The band of the antisymmetric Ge-H stretch of GeH3 bonded to Si (4 modes per cell) at the reacting site after the step Ge2H6(g) → GeH3* + GeH3* (at the two atoms of one dimer (bare Si and bare Si)) on otherwise H-terminated Si(001)-2×1 (2.4 nm² surface cell) was studied in rev-vdW-DF2 (remark: the product may have lower forms), where its harmonic wavenumber (intensity-weighted mean) equals 2063 cm-1.

The band of the skeletal bend at C bonded to Mo and O (mixed with the skeletal bend at Mo bonded to five C and O; the highest in wavenumber of 4 such; 2 modes per cell) at the reacting site after the step Mo(CO)6 → Mo(CO)5* + CO on Q³ α-cristobalite SiO2(101) surface (4.9 SiOH nm⁻²) (1.6 nm² surface cell) was studied in r2SCAN+rVV10 (remark: such values missed their lab check in r2SCAN+rVV10; the product may have lower forms), where its harmonic wavenumber (intensity-weighted mean) equals 613 cm-1 and its harmonic wavenumber with D in place of H equals 612 cm-1.

A hydrogen–carbon defect pair (H_i–C_Si) in beta-trisilicon tetranitride (#176) (charge -3, C1 symmetry, local vibrational mode: the 2nd highest of 3 found about its light atoms, a bend or wag of H across its bond to C) was studied in PBEsol at r2SCAN's lattice (remark: further local modes may be missing), where its harmonic wavenumber equals 1355 cm-1.

Within r²SCAN, a silicon–magnesium defect pair (Si_C–Mg_Si) in 4H-carborundum (4H polytype, charge 0, C3v symmetry, local vibrational mode: the 2nd highest of 2, mostly of atoms other than the defect's Mg, 2-fold degenerate, in a phonon gap) (remark: its lab check passed, but had no case like this) is found to have a harmonic wavenumber of 643 cm-1 and a harmonic wavenumber (from the fewer displacements used to compare functionals) of 645 cm-1.